At the rev-vdW-DF2 level, WSnSe4 in P-6m2, #187 (-2.4% biaxial strain in the (0001) plane) shows an ε_⊥ (normal to the (0001) plane) of 3.742 %.
At the PBEsol level, RuCoNi in P3m1, #156 (+3% biaxial strain in the (0001) plane) shows an ε_⊥ (normal to the (0001) plane) of -1.673 %.
According to LDA, ordered Hf0.5Zr0.5N in P-6m2, #187 (+1.6% biaxial strain in the (0001) plane) has an ε_⊥ (normal to the (0001) plane) of -0.722 %.
At the PBE level, 4H-SiC (+3.6% biaxial strain in the (0001) plane) shows an ε_⊥ (normal to the (0001) plane) of -0.630 %.
At the PBE+D3(BJ) level, Mo2ReS6 in P3m1, #156 (-1.5% biaxial strain in the (0001) plane) shows an ε_⊥ (normal to the (0001) plane) of 1.363 %.
At the PBE level, wurtzite CdSe in P6_3mc, #186 (+1.2% biaxial strain in the (0001) plane) shows an ε_⊥ (normal to the (0001) plane) of -1.002 %.
At the PBE level, ordered Mg0.25Zn0.75O in P3m1, #156 (-1.5% biaxial strain in the (0001) plane) shows an ε_⊥ (normal to the (0001) plane) of 1.401 %.
According to PBEsol, ordered Hg0.5Zn0.5Se in R3m, #160 (-1% biaxial strain in the (0001) plane) has an ε_⊥ (normal to the (0001) plane) of 0.808 %.